[CHGNet 0.3.0 (machine-learned potential)] CdAg3 (P63/mmc), +0.75% biaxial strain in the (0001) plane: energy relative to the unstrained cell = 0.487 meV/atom, mean in-plane stress, positive in tension = 0.521 GPa